Simulation summary

a mean-field microkinetic model on rev-vdW-DF2 (worse than guessing on published processes) predicts that thermal ALD of rhodium on Rh(100) with [RhCl(PF₃)₂]2 as the precursor and N₂H₄ as the co-reactant (doses: 10 Pa for 2 s then 100 Pa for 10 s, with 5 s purges) (remark: this model missed its lab check) has an onset temperature of the ALD window in a scan from 50 to 400 °C of 50 °C and a highest temperature of the ALD window, scanned from 50 to 400 °C of 325 °C.